Simulation summary

At the RPBE on rescaled r2SCAN geometries level, He in an interstitial position (He_i) in orthorhombic iridium monosilicide (IrSi) [Pnma, no. 62] (in a 1 bar helium atmosphere, barring compound formation) (remark: not checked against measurements) shows a log₁₀ c_eq (dissolved He atoms per host atom, T = 100 °C) of -54.6, a log₁₀ c_eq (dissolved He atoms per host atom, T = 400 °C) of -33.4 and a log₁₀ c_eq (dissolved He atoms per host atom, T = 800 °C) of -23.5. According to r2SCAN, He in an interstitial position (He_i) in trigonal Ni2Al3 [P-3m1, no. 164] (in a 1 bar helium atmosphere, barring compound formation) (remark: not checked against measurements) has a log₁₀ c_eq (dissolved He atoms per host atom, T = 100 °C) of -30.7, a log₁₀ c_eq (dissolved He atoms per host atom, T = 400 °C) of -20.1 and a log₁₀ c_eq (dissolved He atoms per host atom, T = 800 °C) of -15.2.